Computed values

With hybrid DFT (HSE06), we obtain for hydrogen interstitial (H_i) in a-In-Ga-Zn-O with In:Ga:Zn = 4:2:3 (S3 (168-atom structural model)) (remark: a learned potential made the glass; the activation energy is too high, to judge by measurements; corrected for the glass's own relaxation) an effective long-range hopping barrier with the deepest site as energy zero, charge +1 of 1.44 eV.